Q: What does LAK on r²SCAN geometries give for an O atom (bonded to 2 In and 1 Ga; 2.68 Å from the defect) at interstitial H (charge -1; as a hydroxyl; nearest metals Ga at 2.5 Å, Ga at 2.6 Å, In at 2.8 Å, Ga at 3.1 Å and Ga at 3.1 Å) in amorphous 2:1:1 indium-gallium-zinc oxide (remark: such values missed their lab check; a learned potential made the glass; it may ionize in a larger cell; metals trap two of the electrons, and in HSE06 such forms are almost never as stable as charge +1; includes a lasting rearrangement of the glass)?
A: The ¹⁷O quadrupolar coupling constant C_Q is 4.73 MHz.

Q: What does HSE06 on r²SCAN geometries give for an O atom (bonded to 2 Ga and 1 Zn; 2.71 Å from the defect) at an O vacancy holding two H (charge 0; as two H on metals; the missing O was bonded to 2 Ga and 1 Zn; nearest metals Ga at 1.7 Å, Ga at 1.9 Å, Zn at 3.4 Å, In at 3.9 Å and Ga at 4.1 Å) in InGaZnO$_4$ in a low-density amorphous state at 5.24 g/cm³ (remark: such values missed their lab check; a learned potential made the glass)?
A: The ¹⁷O quadrupolar coupling constant C_Q is 5.00 MHz.

Q: What does r2SCAN give for an O atom (bonded to 1 Ga and 3 Zn; 3.26 Å from the defect) at interstitial H (charge +1; as a hydroxyl; nearest metals Zn at 2.3 Å, Zn at 2.5 Å, Ga at 2.5 Å, In at 2.9 Å and Ga at 3.0 Å) in amorphous 1:1:2 indium-gallium-zinc oxide (remark: such values missed their lab check; a learned potential made the glass)?
A: The ¹⁷O quadrupolar coupling constant C_Q is 2.66 MHz and the quadrupolar asymmetry parameter η$_Q$ is 0.49.

Task: estimate the r2SCAN result for an O atom (bonded to 2 In and 2 Zn; 2.85 Å from the defect) at interstitial H (charge -1; as H on metal; nearest metals Ga at 1.6 Å, Zn at 2.1 Å, In at 3.1 Å, Zn at 3.2 Å and In at 3.3 Å) in amorphous 3:1:2 indium-gallium-zinc oxide (remark: such values missed their lab check; a learned potential made the glass; usually not the lowest form at this charge; includes a lasting rearrangement of the glass).
Answer: ¹⁷O quadrupolar coupling constant C_Q -2.13 MHz and quadrupolar asymmetry parameter η$_Q$ 0.85

Q: What does LAK on r²SCAN geometries give for an O atom (bonded to 1 In, 2 Ga and 1 Zn at 1.84 to 2.36 Å) in amorphous 1:3:6 indium-gallium-zinc oxide (melt-quench model no. 2, without defects) (remark: such values missed their lab check; a learned potential made the glass)?
A: The ¹⁷O quadrupolar coupling constant C_Q is 3.27 MHz.

Task: estimate the r2SCAN result for an O atom (bonded to 1 In, 1 Ga and 1 Zn; 3.30 Å from the defect) at interstitial H (charge +1; as a hydroxyl; nearest metals Ga at 2.4 Å, Zn at 2.7 Å, Zn at 2.8 Å, Zn at 2.9 Å and Ga at 3.0 Å) in amorphous In-Ga-Zn oxide (In:Ga:Zn = 3:1:1) (remark: such values missed their lab check; a learned potential made the glass).
Answer: ¹⁷O quadrupolar coupling constant C_Q 5.58 MHz and quadrupolar asymmetry parameter η$_Q$ 0.44

Task: estimate the r²SCAN with semicore states result for an O atom (bonded to 1 Ga and 2 Zn at 1.83 to 1.97 Å) in amorphous Ga-Zn oxide (Ga:Zn = 1:1) (defect-free, quenched sample 2) (remark: such values missed their lab check; a learned potential made the glass).
Answer: ¹⁷O quadrupolar coupling constant C_Q 4.43 MHz

Task: estimate the r²SCAN with semicore states result for an O atom (bonded to 1 In, 1 Ga and 1 Zn at 1.85 to 2.18 Å) in amorphous 2:1:2 indium-gallium-zinc oxide (melt-quench model no. 2, without defects) (remark: such values missed their lab check; a learned potential made the glass; the sign means little, as η is near 1).
Answer: ¹⁷O quadrupolar coupling constant C_Q 4.06 MHz